Task: estimate the SevenNet-l3i5 (machine-learned potential) result for Ru2CoNiAl4 (I4/mmm).
Answer: average volume per atom 13 Å3/atom

Q: What does r2SCAN give for the (100) facet of Al2PAs (No. 31) (3.9-Å-thick slab)?
A: The EA is 3.6 eV.